## Zn3TeS2 [Cc], at 300 K
r²SCAN results
third-order force as a percentage of the second-order force for classical thermal displacements: 21
4ph percentage of the scattering rate of heat-carrying modes: 17
100 × κ_C/(κ_P + κ_C): 1

## K2MnSe2 [Ibam]
r2SCAN+rVV10 results
magnetic moment per atom: 0.0 μ_B/atom